Simulation summary

gas-phase dissociation InHMeCl → InHMe + Cl / r²SCAN-D4//ωB97X-D3(BJ) (remark: not checked against measurements) / dissociation energy at 0 K 4.24 eV
gas-phase dissociation SiMe3(NMe2) → SiMe2(NMe2) + CH3 / B2GP-PLYP-D3(BJ)//ωB97X-D3(BJ) (remark: not checked against measurements) / dissociation energy at 0 K 3.77 eV
removal of one oxygen atom from an isolated CrO2H2 molecule to leave Cr(O)H2 / B2GP-PLYP-D3(BJ)//ωB97X-D3(BJ) (remark: not checked against measurements; the double hybrid and the other functionals disagree; spin-contaminated) / dissociation energy at 0 K 6.17 eV
gas-phase dissociation Sc(OMe)2 → Sc(OMe) + OCH3 / ωB97M-V//ωB97X-D3(BJ) (remark: not checked against measurements) / dissociation energy at 0 K 4.48 eV